{"compound": "Co2Pd6Ni", "space_group": "Fmmm, orthorhombic", "system": "biaxially strained by -1.5% in the (001) plane", "method": "PBEsol", "magnetic moment per atom [μ_B/atom]": 0.75}